Computed values

the reaction Ru(CH2CHCH2)(cod)* → Ru(cod)* + CH2CHCH2* on Ru(0001) (cod: 1,5-cyclooctadiene) was studied in rev-vdW-DF2 (remark: the saddle has no imaginary mode on a rigid slab), where its dTS(Ru-C), breaking bond equals 3.07 Å, its net charge on the adsorbate at the saddle point (Bader partitioning) equals -0.35 e and its zero-point energy correction to the forward activation energy equals -0.02 eV.